1. zircon-type scandium vanadate: r2SCAN density 3.78 g/cm³, cohesive energy 6.48 eV/atom; vs experiment: density = 3600 kg/m³
2. CoTi₄Te₄ (space group #87): PBEsol computed band gap 0.00 eV
3. RbPt₄P (space group #2): r2SCAN density 9.20 g/cm³, energy above competing phases 21 meV/atom, cohesive energy 4.79 eV/atom, states at Fermi level 0.29 per eV per atom
4. Ni₅O₆ (space group #123): r2SCAN+U computed band gap 0.00 eV